Simulation summary

5-layer stack of WSe2 in AbA BcB AbA BcB CaC stacking, sites labeled bottom to top, uppercase for anions and lowercase for cations by LDA (remark: not checked against measurements) → electrostatic potential offset of layer 2 relative to layer 1 (averaged over each layer's atoms, layers labelled from the bottom) -49.6 mV, electrostatic potential offset of layer 3 relative to layer 2 (averaged over each layer's atoms, layers labelled from the bottom) 60.7 mV, electrostatic potential offset of layer 4 relative to layer 3 (averaged over each layer's atoms, layers labelled from the bottom) -63.6 mV, electrostatic potential offset of layer 5 relative to layer 4 (averaged over each layer's atoms, layers labelled from the bottom) -78.0 mV
AbA CaC AcA CbC stacking polytype of 4-layer WS<sub>2</sub>, sites labeled bottom to top, uppercase for anions and lowercase for cations by rev-vdW-DF2 (remark: not checked against measurements) → electrostatic potential offset of layer 2 relative to layer 1 (averaged over each layer's atoms, layers labelled from the bottom) 68.3 mV, electrostatic potential offset of layer 3 relative to layer 2 (averaged over each layer's atoms, layers labelled from the bottom) 0.0 mV, electrostatic potential offset of layer 4 relative to layer 3 (averaged over each layer's atoms, layers labelled from the bottom) -68.3 mV
4-layer stack of BN in Ab Ca Ac Cb stacking, sites labeled bottom to top, uppercase for anions and lowercase for cations by HSE06 on r2SCAN+rVV10 geometries (remark: not checked against measurements) → electrostatic potential offset of layer 2 relative to layer 1 (averaged over each layer's atoms, layers labelled from the bottom) -88.5 mV, electrostatic potential offset of layer 3 relative to layer 2 (averaged over each layer's atoms, layers labelled from the bottom) -0.1 mV, electrostatic potential offset of layer 4 relative to layer 3 (averaged over each layer's atoms, layers labelled from the bottom) 88.7 mV
5-layer stack of MoS2 in AbA BcB CaC AbA BaB stacking, sites labeled bottom to top, uppercase for anions and lowercase for cations by HSE06 on r2SCAN+rVV10 geometries (remark: not checked against measurements) → electrostatic potential offset of layer 2 relative to layer 1 (averaged over each layer's atoms, layers labelled from the bottom) -43.4 mV, electrostatic potential offset of layer 3 relative to layer 2 (averaged over each layer's atoms, layers labelled from the bottom) -51.7 mV, electrostatic potential offset of layer 4 relative to layer 3 (averaged over each layer's atoms, layers labelled from the bottom) -52.2 mV, electrostatic potential offset of layer 5 relative to layer 4 (averaged over each layer's atoms, layers labelled from the bottom) -7.5 mV